Calculated properties

Crystal; Symmetry; Method; Result
clinoenstatite-type MgGeO₃; -; GGA-PBE; hole mass (harmonic mean over directions) 2.060 m_e
NbCrPbBaO₆; F4̄3m; PBE+U; largest spin moment on one atom 2.635 μB